Calculated properties

With DFT (r2SCAN), we obtain for the (101) surface of Ga27As26N (P1) a surface energy of 0.86 J/m².